Q: What does r2SCAN meta-GGA give for trigonal ordered GeS$_{0.5}$Se$_{1.5}$ [P3m1, trigonal] (remark: doubtful: it includes the strain energy of another functional's geometry)?
A: The formation energy is -0.2 eV per atom.

Task: estimate the DFT (PBEsol) result for tetragonal Sr$_2$TiN$_2$Cl$_2$ [I4/mmm, tetragonal].
Answer: formation energy -1.8 eV per atom

Q: What does optB88-vdW give for orthorhombic In$_3$GaTe$_2$Se$_2$ [F222, orthorhombic] (remark: doubtful: it includes the strain energy of another functional's geometry)?
A: The formation energy is -0.4 eV per atom.

Task: estimate the DFT (PBE) result for trigonal Cu$_2$InAlS$_4$ [P$\bar{3}$m1, trigonal].
Answer: formation energy -0.5 eV per atom

Task: estimate the MACE-MPA-0+D3(BJ) (machine-learned potential) result for tetragonal SrPbZrHfO$_6$ [I$\bar{4}$, tetragonal].
Answer: formation energy -3.1 eV per atom

Task: estimate the PBE+U result for monoclinic Cs$_2$Ti$_4$Cr$_2$O$_{13}$ [C2/m, monoclinic].
Answer: formation energy -2.9 eV per atom

Q: What does DFT-LDA give for trigonal MoReS$_2$Se$_2$ [P3m1, trigonal]?
A: The formation energy is -0.6 eV per atom.

Q: What does PET-OMAD-S (machine-learned potential) give for triclinic PtSSe [P$\bar{1}$, triclinic] (P-1 order with 54% unlike pairs) (remark: doubtful: it includes the strain energy of another functional's geometry)?
A: The formation energy is -0.4 eV per atom.

Task: estimate the PET-MAD-S 1.6 (machine-learned potential) result for monoclinic Nb$_3$AsP$_2$ [Cm, monoclinic].
Answer: formation energy -1.0 eV per atom

Task: estimate the DFT-LDA result for trigonal Ga$_2$NP [P3m1, trigonal] (remark: doubtful: it includes the strain energy of another functional's geometry).
Answer: formation energy -0.3 eV per atom

Task: estimate the MACE-MPA-0 (machine-learned potential) result for tetragonal Sc$_2$ReO$_5$ [P4/n, tetragonal].
Answer: formation energy -2.8 eV per atom

Q: What does r2SCAN meta-GGA give for a free-standing 2D crystal of TiSeTe (remark: doubtful: it includes the strain energy of another functional's geometry)?
A: The formation energy is -0.9 eV per atom.

Q: What does DFT (PBEsol) give for monoclinic AlSbP$_2$Cl$_2$ [P2/m, monoclinic]?
A: The formation energy is -0.3 eV per atom.

Task: estimate the r2SCAN meta-GGA result for YScGa2N4 [Cm].
Answer: formation energy -1.1 eV per atom

Task: estimate the MACE-MPA-0 (machine-learned potential) result for orthorhombic WTaIrPt [Pmm2, orthorhombic].
Answer: formation energy -0.4 eV per atom

Task: estimate the MS2 result for rhombohedral Al4C3 [R-3m] (remark: doubtful: it includes the strain energy of another functional's geometry).
Answer: formation energy -0.2 eV per atom
In experiments on it, the formation enthalpy is -209 kJ/mol (298 K).

Q: What does DFT (PBE) give for Li2NiP2O7 [Imma]?
A: The formation energy is -2.0 eV per atom.

Q: What does DFT (PBE) give for hexagonal Ti$_3$Al [P6$_3$/mmc, hexagonal]?
A: The formation energy is -0.3 eV per atom.
As measured, Ti3Al (P63/mmc) has a formation enthalpy of -101.2 kJ/mol (from fcc Al and alpha-Ti).

Task: estimate the DFT-LDA result for rhombohedral Pb$_6$C$_5$Ge [R3, rhombohedral] (remark: doubtful: it includes the strain energy of another functional's geometry).
Answer: formation energy 1.4 eV per atom

Task: estimate the AM05 result for monoclinic Y$_4$Sc$_3$AlN$_8$ [P2/m, monoclinic] (remark: doubtful: it includes the strain energy of another functional's geometry).
Answer: formation energy -1.9 eV per atom

Task: estimate the SevenNet-0 (machine-learned potential) result for Ru3Ir [Pmm2].
Answer: formation energy 0.0 eV per atom

Q: What does WC give for hexagonal VN [P6$_3$/mmc, hexagonal]?
A: The formation energy is -1.2 eV per atom.
Experiment gives VN (cubic, Fm-3m) a formation enthalpy of -217.1 kJ/mol (298 K).

Q: What does SevenNet-l3i5 (machine-learned potential) give for orthorhombic Co$_3$Cu$_3$Sn$_2$ [Amm2, orthorhombic]?
A: The formation energy is 0.0 eV per atom.

Task: estimate the DFT-LDA result for rhombohedral CuAl$_2$B$_6$ [R$\bar{3}$m, rhombohedral] (remark: doubtful: it includes the strain energy of another functional's geometry).
Answer: formation energy 0.0 eV per atom